Simulation summary

According to r2SCAN+rVV10 shifted to the HSE06 gap, NaSr<sub>2</sub>InBr<sub>6</sub> (space group R3) has a photon energy at which the direct absorption coefficient reaches 1 μm⁻¹ of 4.12 eV, a calculated optical absorption onset relative to E<sub>g</sub> of 0.01 eV, a photon energy at which the direct absorption coefficient reaches 10 μm⁻¹ of 4.52 eV, an α at 589 nm (direct transitions only) of 0.00 per μm and an ideal PCE at 0.5 μm absorber thickness (direct transitions only) of 0.0 %.
At the r2SCAN shifted to the HSE06 gap level, InGaF<sub>4</sub> (space group Cmcm) shows a photon energy at which the direct absorption coefficient reaches 1 μm⁻¹ of 4.13 eV, a calculated optical absorption onset relative to E<sub>g</sub> of 0.47 eV, a photon energy at which the direct absorption coefficient reaches 10 μm⁻¹ of 4.13 eV, an α at 589 nm (direct transitions only) of 0.00 per μm and an ideal PCE at 0.5 μm absorber thickness (direct transitions only) of 0.0 %.
According to r2SCAN+rVV10 shifted to the HSE06 gap, C<sub>11</sub>H<sub>11</sub>N<sub>3</sub>S<sub>2</sub> (space group P-1) has a photon energy at which the direct absorption coefficient reaches 1 μm⁻¹ of 3.78 eV, a calculated optical absorption onset relative to E<sub>g</sub> of 0.10 eV, a photon energy at which the direct absorption coefficient reaches 10 μm⁻¹ of 3.91 eV, an α at 589 nm (direct transitions only) of 0.00 per μm and an ideal PCE at 0.5 μm absorber thickness (direct transitions only) of 0.3 %.
At the r2SCAN+rVV10 shifted to the HSE06 gap level, Cs<sub>2</sub>HfBr<sub>4</sub>F<sub>2</sub> (space group I4/mmm) shows a photon energy at which the direct absorption coefficient reaches 1 μm⁻¹ of 4.81 eV, a calculated optical absorption onset relative to E<sub>g</sub> of 0.29 eV, a photon energy at which the direct absorption coefficient reaches 10 μm⁻¹ of 4.92 eV, an α at 589 nm (direct transitions only) of 0.00 per μm and an ideal PCE at 0.5 μm absorber thickness (direct transitions only) of 0.0 %.
According to r2SCAN+rVV10 shifted to the HSE06 gap, C8H16Cu4I4S4 (space group P4/n) has a photon energy at which the direct absorption coefficient reaches 1 μm⁻¹ of 3.11 eV, a calculated optical absorption onset relative to E<sub>g</sub> of 0.48 eV, a photon energy at which the direct absorption coefficient reaches 10 μm⁻¹ of 3.40 eV, an α at 589 nm (direct transitions only) of 0.00 per μm and an ideal PCE at 0.5 μm absorber thickness (direct transitions only) of 3.7 %.
According to r2SCAN+rVV10 shifted to the HSE06 gap, CsRu(NH<sub>3</sub>)<sub>6</sub>(ClO<sub>4</sub>)<sub>2</sub>Cl<sub>2</sub> (space group R-3) has a photon energy at which the direct absorption coefficient reaches 1 μm⁻¹ of 4.55 eV, a calculated optical absorption onset relative to E<sub>g</sub> of 1.78 eV, a photon energy at which the direct absorption coefficient reaches 10 μm⁻¹ of 7.97 eV, an α at 589 nm (direct transitions only) of 0.00 per μm and an ideal PCE at 0.5 μm absorber thickness (direct transitions only) of 0.1 %.
According to r2SCAN+U shifted to the HSE06 gap, Cd<sub>2</sub>MnSbO<sub>6</sub> (space group C2/m) has a photon energy at which the direct absorption coefficient reaches 1 μm⁻¹ of 3.02 eV, a calculated optical absorption onset relative to E<sub>g</sub> of 0.03 eV, a photon energy at which the direct absorption coefficient reaches 10 μm⁻¹ of 3.69 eV, an α at 589 nm (direct transitions only) of 0.00 per μm and an ideal PCE at 0.5 μm absorber thickness (direct transitions only) of 3.4 %.
At the r2SCAN shifted to the HSE06 gap level, CsCO<sub>2</sub>F (space group P2<sub>1</sub>/m) shows a photon energy at which the direct absorption coefficient reaches 1 μm⁻¹ of 7.97 eV, a calculated optical absorption onset relative to E<sub>g</sub> of 1.13 eV, a photon energy at which the direct absorption coefficient reaches 10 μm⁻¹ of 8.61 eV, an α at 589 nm (direct transitions only) of 0.00 per μm and an ideal PCE at 0.5 μm absorber thickness (direct transitions only) of 0.0 %.
At the r2SCAN shifted to the HSE06 gap level, LiCu<sub>3</sub>Br<sub>4</sub> (space group I-42m) shows a photon energy at which the direct absorption coefficient reaches 1 μm⁻¹ of 2.84 eV, a calculated optical absorption onset relative to E<sub>g</sub> of 0.02 eV, a photon energy at which the direct absorption coefficient reaches 10 μm⁻¹ of 4.75 eV, an α at 589 nm (direct transitions only) of 0.00 per μm and an ideal PCE at 0.5 μm absorber thickness (direct transitions only) of 6.3 %.
According to r2SCAN shifted to the HSE06 gap, K<sub>2</sub>CdSiO<sub>4</sub> (space group Pca2<sub>1</sub>) has a photon energy at which the direct absorption coefficient reaches 1 μm⁻¹ of 5.00 eV, a calculated optical absorption onset relative to E<sub>g</sub> of 0.59 eV, a photon energy at which the direct absorption coefficient reaches 10 μm⁻¹ of 5.56 eV, an α at 589 nm (direct transitions only) of 0.00 per μm and an ideal PCE at 0.5 μm absorber thickness (direct transitions only) of 0.0 %.
At the r2SCAN+rVV10 shifted to the HSE06 gap level, C<sub>11</sub>H<sub>11</sub>NO<sub>5</sub>Zn (space group P-1) shows a photon energy at which the direct absorption coefficient reaches 1 μm⁻¹ of 4.52 eV, a calculated optical absorption onset relative to E<sub>g</sub> of 0.07 eV, a photon energy at which the direct absorption coefficient reaches 10 μm⁻¹ of 4.96 eV, an α at 589 nm (direct transitions only) of 0.00 per μm and an ideal PCE at 0.5 μm absorber thickness (direct transitions only) of 0.0 %.
According to r2SCAN shifted to the HSE06 gap, Cd2P2O7·2H2O (space group P-1) has a photon energy at which the direct absorption coefficient reaches 1 μm⁻¹ of 6.09 eV, a calculated optical absorption onset relative to E<sub>g</sub> of 0.80 eV, a photon energy at which the direct absorption coefficient reaches 10 μm⁻¹ of 7.09 eV, an α at 589 nm (direct transitions only) of 0.00 per μm and an ideal PCE at 0.5 μm absorber thickness (direct transitions only) of 0.0 %.
According to r2SCAN shifted to the HSE06 gap + spin-orbit coupling, Cs<sub>2</sub>Rb<sub>3</sub>NpO<sub>6</sub> (space group C2/m) has a photon energy at which the direct absorption coefficient reaches 1 μm⁻¹ of 3.40 eV, a calculated optical absorption onset relative to E<sub>g</sub> of 0.45 eV, a photon energy at which the direct absorption coefficient reaches 10 μm⁻¹ of 4.58 eV, an α at 589 nm (direct transitions only) of 0.00 per μm and an ideal PCE at 0.5 μm absorber thickness (direct transitions only) of 2.1 %.
According to r2SCAN+U shifted to the HSE06 gap, YFeF<sub>6</sub> (space group R-3) has a photon energy at which the direct absorption coefficient reaches 1 μm⁻¹ of 5.65 eV, a calculated optical absorption onset relative to E<sub>g</sub> of 0.04 eV, a photon energy at which the direct absorption coefficient reaches 10 μm⁻¹ of 6.53 eV, an α at 589 nm (direct transitions only) of 0.00 per μm and an ideal PCE at 0.5 μm absorber thickness (direct transitions only) of 0.0 %.
According to r2SCAN shifted to the HSE06 gap, BiGa<sub>2</sub>BO<sub>6</sub> (space group C2/c) has a photon energy at which the direct absorption coefficient reaches 1 μm⁻¹ of 4.82 eV, a calculated optical absorption onset relative to E<sub>g</sub> of 0.46 eV, a photon energy at which the direct absorption coefficient reaches 10 μm⁻¹ of 5.03 eV, an α at 589 nm (direct transitions only) of 0.00 per μm and an ideal PCE at 0.5 μm absorber thickness (direct transitions only) of 0.0 %.
According to r2SCAN+U+rVV10 shifted to the HSE06 gap, KNaCoBr4 (space group P21/m) has a photon energy at which the direct absorption coefficient reaches 1 μm⁻¹ of 4.33 eV, a calculated optical absorption onset relative to E<sub>g</sub> of 0.08 eV, a photon energy at which the direct absorption coefficient reaches 10 μm⁻¹ of 4.54 eV, an α at 589 nm (direct transitions only) of 0.00 per μm and an ideal PCE at 0.5 μm absorber thickness (direct transitions only) of 0.0 %.